Compound  Case  Functional  Shortest bond length of Gd at its most favorable position at the domain wall [Å]  net atomic charge of Gd from Bader analysis, most stable site at the DW [e]  Shortest bond length of Gd in the energetically favored domain [Å]  Bader charge on Gd in the energetically favoured domain [e]
Gd_Ga at the 180° (21-30) domain wall in wurtzite GaN  IDB* inversion domain boundary, kinks every 2½ unit cells, wall step by motion of these kinks, defect charge 0, 1 defect per 87 Å² of wall  r2SCAN+rVV10  2.20  1.91  2.21  1.90